[PET-OMat-S (machine-learned potential)] CsCl-type CoSi, uniaxial [111] strain of -1%: strain energy Es = 0.793 meV atom⁻¹, applied uniaxial stress (σ > 0 for tension) = -2.356 GPa
[r²SCAN] Y3Co7Cu2 (R-3m): electronic DOS in a window of about ±0.4 eV centered on the Fermi energy = 0.622 states/eV per atom, DOS spin polarization near EF = -38.03 %, largest local spin magnetic moment μ_spin = 1.636 Bohr magnetons
[PBEsol] BaSrScNbO6 (R3): calculated minimum direct energy gap = 2.969 eV
[r²SCAN+D3(BJ)] C4H5N3Se5 (P-1) (remark: without LO-TO splitting): highest-frequency Γ mode without LO–TO splitting = 3481 cm-1